First-principles data

crystal; system; theory; remark; result
SiH2F2 adsorbed on the (10-12) facet of NbSi2 with Si as the terminating layer; -; optB88-vdW//rev-vdW-DF2; "the same calculation in rev-vdW-DF2 missed its lab check; some starts fell apart, so it may be short-lived"; "adsorption energy E_ads (negative = bound) -0.71 eV; formation energy taking HF(g), SiH4(g) and H2(g) as reference states -3.30 eV"
AlCl3 adsorbed on Ge(100)-(2×1), with one OH and one H on each dimer, and every OH on the same side of the row; coverage 0.78 per nm², intact; r2SCAN+rVV10; "not checked against measurements; counts from the monomer, though the vapour can be largely dimers"; adsorption energy (negative if bound) -2.37 eV
AlI3 adsorbed on the Al/Rh-terminated RhAl(110) surface; -; RPBE//rev-vdW-DF2; "the same calculation in rev-vdW-DF2 missed its lab check; some starts fell apart, so it may be short-lived"; "adsorption energy E_ads (negative = bound) -1.58 eV; formation energy (reference species: Al(s), HI(g), H2(g)) -4.26 eV"
Ti(NEtMe)4 adsorbed on bare Cu(111); molecular adsorption, coverage 0.67 nm⁻²; rev-vdW-DF2; the same calculation in r2SCAN+rVV10 missed its lab check; adsorption energy (negative if bound) -1.10 eV
Br2 on hydroxylated α-Al2O3(0001) with 15.3 bridging OH per nm²; molecular adsorption, coverage 0.73 nm⁻²; HSE06-D3//r2SCAN+rVV10; not checked against measurements; adsorption energy (negative if bound) -0.74 eV
adsorbed GeH4 on amorphous SiO2 at an OH coverage of 4.1 groups per nm²; molecular adsorption, coverage 0.69 nm⁻²; rev-vdW-DF2//r2SCAN+rVV10; "the same calculation in r2SCAN+rVV10 missed its lab check; one small patch, and a learned potential made the glass; the surface is metastable, as it has a lower form"; adsorption energy (negative if bound) -0.30 eV
BH3 adsorbed on the bare (110) facet of Mo; molecular adsorption, coverage 0.89 nm⁻²; RPBE; "the same calculation in r2SCAN+rVV10 missed its lab check; counts from the monomer, though the vapour can be largely dimers"; adsorption energy (negative if bound) -2.48 eV
F2 adsorbed on bare anatase TiO2(101); coverage 0.86 per nm², intact; ωB97M-V//r2SCAN+rVV10; "not checked against measurements; at best metastable, as a reacted form is lower in r2SCAN+rVV10"; adsorption energy (negative if bound) -0.09 eV
N2H4 on acac-precovered Ru(0001) (2.5 acac/nm²); 1.59 nm² cell, acac: acetylacetonate; optB88-vdW//rev-vdW-DF2; the same calculation in rev-vdW-DF2 missed its lab check on clean surfaces; adsorption energy E_ads (negative = bound) -2.32 eV
CH2CCH2 adsorbed on the (100) facet of RuAl with Al as the terminating layer; -; rev-vdW-DF2; this method missed its lab check; "adsorption energy E_ads (negative = bound) -1.77 eV; formation energy relative to CH4(g) and H2(g) 2.94 eV"
AsH3 adsorbed on H-terminated 4H-SiC(0001), with one H on each top Si atom; molecular adsorption, coverage 1.02 nm⁻²; ωB97M-V//r2SCAN+rVV10; not checked against measurements; adsorption energy (negative if bound) -0.17 eV
HCHO on Co(0001); -; rev-vdW-DF2; this method missed its lab check; "adsorption energy E_ads (negative = bound) -1.11 eV; formation energy taking CH4(g), H2O(g) and H2(g) as reference states 1.23 eV"
SiH4 adsorbed on Si-terminated C54-TiSi2(111) precovered with 8.8 Si per nm²; 1.36 nm² cell; RPBE//rev-vdW-DF2; the same calculation in rev-vdW-DF2 missed its lab check on clean surfaces; adsorption energy E_ads (negative = bound) 0.13 eV
Si2Cl6 adsorbed on Si(100)-(2×1), with one F on each dimer atom; coverage 0.85 per nm², intact; RPBE-D3//r2SCAN+rVV10; not checked against measurements; adsorption energy (negative if bound) -0.33 eV
imidazole adsorbed on bare θ-TaN(0001), ending in Ta; molecular adsorption, coverage 1.12 nm⁻²; rev-vdW-DF2; "the same calculation in r2SCAN+rVV10 missed its lab check; the surface is metastable, as it has a lower form"; adsorption energy (negative if bound) -3.22 eV
Ru(EtCp)2 adsorbed on bare Cu2O(111); molecular adsorption, coverage 0.81 nm⁻²; HSE06-D3//r2SCAN+rVV10; "not checked against measurements; the surface is metastable, as it has a lower form"; adsorption energy (negative if bound) -1.89 eV